Formula & Symmetry & Case & Theory & Cell volume per atom [Å^3/atom] \\
\hline
In3Ge2Te6 & R-3m & no spin & r2SCAN+rVV10 & 29.4 \\